Simulation summary

compound  system  functional  remark  result
amorphous In-Zn oxide (In:Zn = 5:1)  In atom (neighbours O at 2.10, 2.12, 2.15, 2.18 and 2.23 Å; nearest metal In at 3.04 Å; 2.2 Å from the defect) at an O vacancy with one H 3.6 Å away (charge 0; as H on metal; the missing O was bonded to 4 In; the metals nearest to the vacant site are In at 2.0 Å, In at 2.2 Å, In at 2.4 Å, In at 2.5 Å and In at 3.5 Å)  HSE06 on r2SCAN geometries  not checked against measurements; a learned potential made the glass; it may ionize in a larger cell; this method's Ga and In couplings were 30 to 70% too small in two measured radicals; the isotropic part lacks core polarization; this form is never the stable one in HSE06  isotropic ¹¹⁵In hyperfine coupling 864 MHz; principal ¹¹⁵In hyperfine value (smallest in size) 825 MHz; principal ¹¹⁵In hyperfine value (middle in size) 826 MHz; principal ¹¹⁵In hyperfine value (largest in size) 940 MHz
zincblende BN  Mn_B, charge -1, spin 5/2, about Td symmetry, nucleus: B with 4 N at 1.50 to 1.59 Å, 2.6 Å from the atom with the most spin, mean of 12 alike  r2SCAN on HSE06 geometries  in a test radical the isotropic part was over 25% off the all-electron value  isotropic ¹¹B hyperfine coupling a 2.38 MHz; axial ¹¹B hyperfine coupling b (A∥ = a + 2b) 1.23 MHz